Computed values

| Compound | Symmetry | Method | Remark | Top optical phonon [cm⁻¹] |
|---|---|---|---|---|
| ScPtP | P-6m2 | DFT (r2SCAN) | without LO-TO splitting | 353 |